According to LAK on r2SCAN geometries, an In atom (bonded to 5 O at 2.09 to 2.20 Å) in amorphous oxide with a metal composition of In:Ga:Zn = 10:1:1 (defect-free, quenched sample 6) (remark: such values missed their lab check, which had only other elements; a learned potential made the glass) has a C_Q(¹¹⁵In) of 260 MHz.

At the GGA-PBEsol level, La on Hf's site in a stack of amorphous HfO2 between TiN(001) electrodes (2.5 Å from the electrode's outer plane at interface 1, at a site bonded to 1 N + 5 O, 8.6×10¹³ per cm²) (remark: one site in one model; includes a wider rearrangement of the stack; not checked against measurements) shows a formation energy E_form at the metal electrode's Fermi level (chemical potentials from dhcp La and hcp Hf) of -0.43 eV.

At the optB88-vdW//rev-vdW-DF2 level, CH₃(ads) → CH₂(ads) + H(ads) on Al-terminated Ni₂Al₃(10-11) (remark: the same calculation in rev-vdW-DF2 missed its lab check) shows a forward barrier Ea,fwd, referenced to the adsorbed reactant of 1.49 eV.

According to rev-vdW-DF2//r2SCAN+rVV10, the reaction NH3(g) + C2H5* → NH2* + C2H6(g) (exchange with a surface group; the molecule's H atom bonds to the surface group's C atom, and the rest of the molecule stays on the surface) at a surface Ga atom on otherwise uncovered (11-20) surface of GaN (a neighbouring N bears H, 1.14 nm² cell) (remark: not checked against measurements; the barrier may be largely the molecule's release from another site; the path ends above the lowest product, and the step's own rise may be far lower) has an overall barrier height, largest energy difference between any state and a later, higher one, counting desorption of 1.97 eV.

According to r2SCAN meta-GGA, a complex of N incorporated on the S sublattice and Ta incorporated on the W sublattice in tungstenite (tungsten disulfide) (P6₃/mmc, no. 194) (2H polytype, at the measured lattice, charge -1, Cs symmetry, local vibrational mode: the 3rd highest of 4) has a ν_harm(¹⁵N) − ν_harm(¹⁴N) for isotopic substitution of the defect N of -18.6 cm⁻¹.

According to r2SCAN meta-GGA, a complex of Y incorporated on the Ca sublattice and the F self-interstitial in cubic calcium fluoride (in its lowest form at each charge) (remark: the supercell may bias an open shell's anisotropy; not checked against measurements) has a lowest principal elastic dipole moment at charge +1 and EF = Ev (positive sign: defect expands the lattice) of 1.5 eV, a middle of the three eigenvalues of the elastic dipole P, charge state q = +1, Fermi level pinned at the VBM, P > 0 for expansion of 4.4 eV and a highest principal component of the elastic dipole tensor, P_max (charge state +1, Fermi level at the valence band maximum, positive for expansion of the host) of 4.6 eV.

At the r2SCAN+rVV10 with HSE06 band edges level, interstitial Au in Al2SbAs (P-4m2) (an ordered alloy, in the growth that favours it most, with chemical potentials relative to the elements of -0.42 eV for Au) (remark: a lower state may be missing; the defect may not keep this charge in a larger cell; not checked against measurements) shows a defect formation energy of the +2 charge state for EF at the valence band edge of 1.93 eV.

According to r2SCAN+rVV10, the band of the torsion of CH3 bonded to N (4 modes per cell) at the reacting site after the step Hf(NMe2)4 → Hf(NMe2)3* + NMe2* on clean Ir(111) surface (1.0 nm² cell) (remark: such values missed their lab check in r2SCAN+rVV10; the product may have lower forms) has a position of the band's lowest-lying mode in the harmonic approximation of 307 cm⁻¹ and a maximum harmonic wavenumber among the band's modes of 357 cm⁻¹.

According to r2SCAN ΔSCF, a complex of Hf incorporated on the Y sublattice and the O self-interstitial in C-type yttrium oxide (charge -1, on the Y site with 6 O at 2.25 to 2.33 Å, atom: Hf with 7 O at 2.06 to 2.45 Å, part of the defect) (remark: such values missed their lab check, which had only other elements; the frozen core may make Hf's shifts 10 to 20% too large) has a Hf 4f core-level binding energy shift relative to substitutional Hf on the Y site in charge state +1 of -0.59 eV, an initial-state contribution to the Hf 4f core-level shift relative to substitutional Hf on the Y site in charge state +1 of -0.54 eV and a final-state contribution to the Hf 4f core-level shift relative to Hf on the Y site in charge state +1 of -0.05 eV.

According to rev-vdW-DF2, the band of the in-plane vibration of H bonded to three Ru (the higher in wavenumber of 2 such; one mode per cell) at the reacting site after the step NMe2* → MeN=CH2* + H* (earlier: NMe2 is adsorbed alone) on clean Ru(0001) surface (1.0 nm² cell) (remark: not checked against measurements; the product may have lower forms) has a surface-normal component of the infrared intensity per cell of 0.5 km/mol.

At the r2SCAN meta-GGA level, Mg on Si's site next to P on Si's site in alpha-quartz SiO2 (P3221) (net spin 1 μB at charge 0 and 0 μB at charge -1) (remark: such values missed their lab check) shows a PL FWHM (0 K, electron capture, initial charge 0) of 0.56 eV and a photoluminescence linewidth at 0 K for recombination of a valence-band hole with the defect in charge state -1 of 0.53 eV.

According to DLPNO-CCSD(T)/CBS//B3LYP-D4 plus ωB97M-V/SMD solvation, the aqueous cleavage of the Si-B bond of SiF3-BH3⁻ (a cluster model of boron-doped silicon) by F⁻ (3 further explicit waters, etchant at 1 mol/L, associative path) (remark: this method missed its lab check; continuum solvation is poor at so high a charge) has a Gibbs free energy of the reactant complex relative to the separated reactants at 25 °C of 43.2 kJ mol⁻¹, a ΔG_TS1 referenced to the separate reactants (Si–O bond making and H transfer, T = 25 °C) of 106.0 kJ mol⁻¹, a ΔG of the first intermediate (adduct) vs. separated reactants at 25 °C of 96.0 kJ mol⁻¹, a Gibbs free energy of the second transition state (H transfer) relative to the separated reactants at 25 °C of 147.3 kJ mol⁻¹, a Gibbs free energy of the second intermediate (adduct) relative to the separated reactants at 25 °C of 23.4 kJ mol⁻¹ and a Gibbs energy of the third transition state relative to the separated reactants (Si-F forms and Si-B breaks, 25 °C) of 68.8 kJ/mol.

At the rev-vdW-DF2 level, the band of the symmetric Si-Cl stretch of Cl bonded to Si (mixed with the motion of the slab's own bonds; Ge-Si stretch of Si bonded to three Cl and Ge; the lower in wavenumber of 2 such; one mode per cell) at the reacting site after the step SiHCl3(g) → SiCl3* + H* (at the two atoms of one dimer (bare Si and bare Ge)) on clean Si(001)-(2×1) surface (2.4 nm² cell) (remark: not checked against measurements; the product may have lower forms; less sure, as it couples to atoms that were held) shows a surface-normal component of the infrared intensity per cell of 0.0 km/mol.

According to G0W0@ωB97X-D3(BJ)//ωB97X-D3(BJ), gaseous V(OMe)4 (name: tetramethoxovanadium) (remark: not checked against measurements) has a vertical ionization energy from occupied level 13 (counted from the HOMO, degenerate levels as one) of 15.5 eV, a vertical ionization energy from occupied level 14 (counted from the HOMO, degenerate levels as one) of 15.8 eV, a vertical ionization energy from occupied level 15 (counted from the HOMO, degenerate levels as one) of 21.9 eV and a vertical ionization energy from occupied level 16 (counted from the HOMO, degenerate levels as one) of 30.1 eV.

At the LAK on r2SCAN geometries level, an In atom (bonded to 6 O; 2.60 Å from the defect) at interstitial H (charge +1; as a hydroxyl; nearest metals In at 2.4 Å, In at 2.6 Å, Ga at 3.0 Å, In at 3.1 Å and In at 3.3 Å) in amorphous oxide with a metal composition of In:Ga:Zn = 3:2:1 (remark: such values missed their lab check, which had only other elements; a learned potential made the glass) shows a C_Q(¹¹⁵In) of -169 MHz.

According to HSE06-D3(BJ)//r2SCAN+rVV10, the reaction Cd* + 2 F* + 2 H(Me2amd)(g) → Cd vacancy + Cd(Me2amd)2(g) + 2 HF(g) (Me2amd = N,N'-dimethylacetamidinate) at a top Cd atom (originally bonded to 7 F) on (111) facet of CdF₂ (1.50 nm² cell) (remark: r2SCAN+rVV10 missed its lab check on which materials etch) has an overall reaction energy per removed atom of 4.00 eV.

At the optB88-vdW on rev-vdW-DF2 geometries level, an ordered monolayer of the amine C8H19N (R-NH2 → RNH2*, R = octyl) on bare hexagonal La2O3(0001) (3.74 molecules per nm², 2 per cell) (remark: this kind of calculation missed its lab check; such changes were mostly too negative) shows a coating-induced vacuum level shift without band bending of -1.15 eV.

At the r2SCAN meta-GGA level, an O atom (bonded to 3 In and 1 Zn; 2.78 Å from the defect) at interstitial H (charge -1; as H on metal; nearest metals Zn at 1.9 Å, In at 1.9 Å, In at 2.1 Å, In at 3.1 Å and In at 3.2 Å) in amorphous oxide with a metal composition of In:Ga:Zn = 3:1:1 (remark: not checked against measurements; a learned potential made the glass; usually not the lowest form at this charge; includes a lasting rearrangement of the glass; without the cell's charged background, about 0.2 eV higher per unit of positive charge; with the core hole its sign may differ) shows an initial-state O 1s core-level shift (CLS) from the mean O binding energy in the defect-free film of 0.20 eV and an O 1s binding energy shift without final-state effects, relative to the same atom in the absence of the defect of 0.09 eV.

According to r2SCAN-D4/SMD//B3LYP-D4, the reaction in which OH⁻ cleaves the Ge–N bond of GeF₃-NH₂, a model fragment of an oxidised germanium nitride surface, in an aqueous medium (3 further explicit waters, etchant at 1 mol/L, associative path) (remark: this method missed its lab check; the change with temperature is unreliable) has a log10 of the per-bond transition state theory rate in s⁻¹ at 80 °C in 1 M etchant of 5.7.

At the RPBE//r2SCAN+rVV10 level, the reaction O-H* + SiH(NMe2)3 → O-SiH(NMe2)2* + HNMe2 (first ligand exchange) on hydroxylated monoclinic HfO₂ (-111) with terminal and bridging OH densities of 2.3 and 2.3 nm⁻² respectively (1.31 nm² cell) (remark: r2SCAN+rVV10 missed its lab check on barriers; a higher saddle may lie on the way) shows a forward barrier, largest rise from a minimum to a saddle point of 1.17 eV and an energy of the activated complex with the isolated reactants taken as zero of 1.98 eV.

At the ωB97M-V/C-PCM//B3LYP-D4 level, Zr-O bond breaking by HF₂⁻(aq) in ZrO₂ modeled as a Zr(OH)₂F-OZr(OH)₃ cluster (3 further explicit waters, etchant at 1 mol/L, a path on which the metal first binds the new group) (remark: this method missed its lab check; includes the metal's uptake of water; the metal may hold too few waters; forms with a further bridge, which can be much lower, were left out) shows a Gibbs energy at 25 °C of the second transition state, where the zirconium–fluorine bond forms, referenced to infinitely separated reactants of -153.7 kJ mol⁻¹.

According to ωB97M-V/SMD//B3LYP-D4, the SiF₃-OSiH₃ cluster (model for SiO₂) at the second transition state of aqueous Si-O bond cleavage by acid hydrolysis with H₃O⁺ (1 further explicit water, etchant at 1 mol/L, associative path; at this point: 2 H transfers) has a Wiberg bond index (WBI) for the Si-O bond to the departing group of 0.51, a net atomic charge of the silicon centre from intrinsic atomic orbitals of 2.08 e and an intrinsic atomic orbital (IAO) charge of the departing oxygen of -0.83 e.

At the PBEsol ΔSCF on HSE06 geometries level, an N atom (bonded to 4 Si at 1.78 to 1.96 Å; 2.1 Å from the defect's centre; 4.1 Å into the amorphous Si3N4 from the interface at the N face (000-1) of GaN) at an N vacancy (charge +3; 4.0 Å into the amorphous Si3N4 from the interface at the N face (000-1) of GaN) in a stack of Si3N4 on the polar faces of GaN (remark: atoms' shifts narrowly missed their lab check; one small model of the interface; includes this model's interface dipole) shows a N 1s BE shift (reference: mean line position inside defect-free GaN) of 2.32 eV, an initial-state contribution to the N 1s core-level shift relative to the mean line position inside defect-free GaN of 1.67 eV and a screening contribution to the N 1s core-level shift, referenced to the average inside the GaN without the defect of 0.65 eV.

According to PBEsol on r2SCAN+rVV10 geometries, perovskite BaTiO3 with 1 Ga for Ti and 1 interstitial H in 8 formula units (lowest arrangement found, stress-free, space group P1, pseudocubic axes a ≤ b ≤ c) (remark: not checked against measurements) has an average barium Born charge along a of 2.77 e, an average Born effective charge of Ba along the b axis of 2.77 e, a mean cc component of the Born effective charge tensor of Ba of 2.86 e, an average titanium Born charge along a of 6.54 e, an average Born effective charge of Ti along the b axis of 5.92 e and a mean cc component of the Born effective charge tensor of Ti of 5.68 e.